DFT results

NbW2MoS8 in Pmm2 by DFT-LDA → V/N 17.1 Å^3/atom
HfWO5 in I4mm by LAK (remark: doubtful) → harmonic average of the effective mass of holes over crystal directions 1.595 m_e
MgZn5O6 in P3m1, +1.5% uniaxial strain parallel to [1-100] by DFT (PBEsol) → CBM effective mass 0.18 m_e
HfTa4C5 in R-3m, -1% biaxial strain parallel to (0001) by PET-OMAD-S (machine-learned potential) → ΔE vs. the undeformed cell 3.226 meV/atom, average in-plane stress (σxx + σyy)/2 (tensile > 0) -4.689 GPa